DFT results

1. Ca2Pd6Ga (space group C2/m, #12), copper on the palladium site (11-fold site), 1/24 substitution: r2SCAN substitution energy 0.49 eV
2. SrIn5 (space group Cmmm): PBEsol average DOS within approximately ±0.2 eV of the Fermi level 0.391 states/eV per atom, arithmetic mean of the Voigt and Reuss shear moduli 16.26 GPa, Hill Young's modulus EH 43.00 GPa, ν_VRH 0.322, longitudinal sound velocity vl (polycrystalline) 3.005 km/s, transverse sound velocity vt of the polycrystalline aggregate 1.539 km/s
3. WSnS4 (space group P-3m1, #164), neutral sulfur antisite on the tungsten site, 48 atoms per supercell: r2SCAN+D3(BJ) (remark: doubtful: the moment doesn't fit the electron count, so bands are partly filled on this k-mesh) total magnetization of the cell 1.024 Bohr magnetons, largest single-site spin moment (m_max) 0.148 Bohr magnetons
4. TiTaMoRu (space group F-43m, #216), scandium on the tantalum site, 1/8 substitution: PET-OMat-S (machine-learned potential) substitution energy 0.92 eV